Simulation summary

MoSi₂, crystal surface cut parallel to the (3 2 1̄) plane, C11b structure, unreconstructed, vicinal to (110), lowest-energy edge termination in PBEsol at midway chemical potentials, whose least coordinated atom is Si with 5 neighbours, stoichiometric | RPBE on rescaled PBEsol geometries (remark: not checked against measurements) | surface energy per unit area 2.10 J m-2
amorphous multicomponent oxide with In, Ga and Zn cations in a mole ratio of 1:1:2, In atom (with a share of the trapped electrons; neighbours O at 2.10, 2.10, 2.19 and 2.21 Å; nearest metal In at 2.78 Å; 2.6 Å from the defect) at an O vacancy holding one H (charge -1; as H on metal; the missing O was bonded to 3 In and 1 Zn; nearest metals Zn at 1.9 Å, In at 2.2 Å, In at 2.6 Å, In at 3.1 Å and Zn at 3.7 Å) | HSE06 ΔSCF on r²SCAN geometries (remark: not checked against measurements; a learned potential made the glass; metals trap two of the electrons, and in HSE06 such forms are almost never as stable as charge +1; includes a lasting rearrangement of the glass; without the cell's charged background, about 0.2 eV higher per unit of positive charge) | In 3d core-level binding energy shift relative to the In average in the defect-free film 0.02 eV
a-InGaZnO₄ obtained at a quenching rate of 270 K ps⁻¹, Ga atom (bonded to 4 O; 3.34 Å from the defect) at an O vacancy holding one H (charge -1; as H on metal; the missing O was bonded to 2 In and 1 Zn; nearest metals In at 1.9 Å, In at 2.0 Å, In at 2.6 Å, Ga at 3.2 Å and Ga at 3.3 Å) | r²SCAN (remark: such values missed their lab check; a learned potential made the glass; metals trap two of the electrons, and in HSE06 such forms are almost never as stable as charge +1; includes a lasting rearrangement of the glass) | ⁷¹Ga C_Q 21.7 MHz | quadrupole asymmetry parameter η 0.56
amorphous Si₃N₄, surface groups: 4.3 NH₂/nm² + 4.3 NH/nm², reaction [C5H7O2]* + HfCp(NMe2)3 → NMe2* + [C5H7O2]Hf(C5H5)(NMe2)2 (HfCp(NMe2)3 = (cyclopentadienyl)tris(dimethylamido)hafnium) at a full inhibitor layer of acetylacetone (enol) (bound by Hacac + NH2* → C5H7O2* + NH3; 3.4 per nm²), less one molecule per cell,, in-plane cell area 1.16 nm², pressure of the gas 10 Pa | transition-state theory on r²SCAN+rVV10 (remark: not checked against measurements; from a constrained structure, not a true saddle; its edge-sharing tetrahedra may be unusually reactive; one patch of a glass that a learned potential made; the slab has a lower form; with estimated vibrations) | log10(A / s⁻¹) for the reaction from the adsorbed state at 250 °C 11.0 | log k (base 10, k in s⁻¹) for the surface reaction from the adsorbed state at 250 °C -30.5